Calculated properties

Within r2SCAN, the (310) surface of manganese sesquioxide [Pbcn, #60] is found to have a surface formation energy of 0.8 J m⁻².
Within r2SCAN+rVV10, the (011) surface of TlBi11O6F24 [P1] is found to have a surface formation energy of 0.5 J m⁻².
The (0001) surface of Hf5Zr4N10 [P63/mmc] was studied in r2SCAN, where its surface formation energy equals 0.3 J m⁻².
Within r2SCAN, the (3-1-21) surface of Eu6TeO12 [R-3, #148] is found to have a surface formation energy of 1.0 J m⁻².
Within r2SCAN, the (201) surface of Cu15TaNb4S20 [P-42m, #111] (remark: perhaps lowered by a distortion) is found to have a surface formation energy of 0.7 J m⁻².
Within r2SCAN, the (102) surface of Ce2MgZr5N10 [Cm] (remark: may be polar) is found to have a surface formation energy of 1.7 J m⁻².
The (10-11) surface of CuScS2 [P3m1] was studied in r2SCAN (remark: may be polar), where its surface formation energy equals 0.6 J m⁻².
The (010) surface of BaSrSiO4 [P2_1/c, #14] was studied in r2SCAN, where its surface formation energy equals 0.9 J m⁻².
Within r2SCAN, the (100) surface of YCu7O12 [Im-3, #204] is found to have a surface formation energy of 1.6 J m⁻².
The (101) surface of Sc3ZrP4 [C2/m, #12] was studied in r2SCAN, where its surface formation energy equals 0.8 J m⁻².
The (012) surface of MgZn7Sc4Ti8Ta4O40 [P2, #3] was studied in r2SCAN, where its surface formation energy equals 0.9 J m⁻².
The (411) surface of La3Cu3Sb4 [I-43d, #220] was studied in r2SCAN (remark: may be polar), where its surface formation energy equals 1.1 J m⁻².